DFT-HSE06 predicts that the point defect Cuᵢ⁰ in rhombohedral Au2 Sb2 Sn1 (space group R3̄m, no. 166) (35-atom cell) has a DOS within ~0.4 eV of EF of 0.412 states/eV per atom. PET-OMAD-S+D3(BJ) (machine-learned potential) gives the (100) surface of YAgS2 (space group C2) (6.6 Å film) an E_surf of 0.92 J/m². DFT-r2SCAN predicts that the point defect v_P⁰ in tetragonal As1 Ca1 Ni4 P2 (space group P4/mmm, no. 123) (32-atom cell) has an average outward relaxation of the first-neighbor shell around the defect of 0.551 Å and a maximum atomic displacement in the host lattice of 0.661 Å. DFT-PBEsol gives the (10-10) surface of Li3PrSb2 (space group P-3m1) (7.9 Å film) a net magnetization of 0.34 Bohr magnetons per atom. DFT-PBEsol gives rhombohedral Ag1 Ba1 Pd1 Zn1(112̄0) (space group R3m, no. 160) (4.5 Å film) an E_surf of 0.80 J/m². DFT (LDA) predicts that a sheet of Hf2SiAsTe2 (space group P-4m2) (2 layers) has a DOS within ~0.2 eV of EF of 0.231 states/eV per atom. DFT-r2SCAN gives the point defect La_V in cubic Pd3 V1 (space group Pm3̄m, no. 221) (1 in 8) a cell length a of 3.920 Å and an average distance from the dopant site to its 12 nearest neighbors of 2.884 Å. rMS-RPBEl predicts that the (11-20) surface of V4AuSiC2 (space group P-6m2) (4.4 Å film) has a DOS within ~0.2 eV of EF of 0.559 states/eV per atom. rev-vdW-DF2 predicts that the point defect P_Te (site 1 of 4) in monoclinic Pt1 S1 Te1 (space group Pm, no. 6) (1 in 8) has a DOS within ~0.4 eV of EF of 0.289 states/eV per atom. DFT (LDA) predicts that rhombohedral Ga6 Hf1 Pt1 (space group R3̄m, no. 166) (remark: doubtful: it includes the strain energy of another functional's geometry) has an E_form of -0.34 eV atom⁻¹. DFT-PBEsol predicts that the point defect v_Si⁰ (site 5 of 7) in triclinic ordered Si₃.₅Ge₁.₅C₂ (space group P1, no. 1) (28-atom cell) has a DOS within ~0.4 eV of EF of 0.163 states/eV per atom. DFT-r2SCAN gives tetragonal Co2 Fe2 Pd1(101) (space group I4/mmm, no. 139) (10.9 Å film) a net magnetization of 1.99 Bohr magnetons per atom.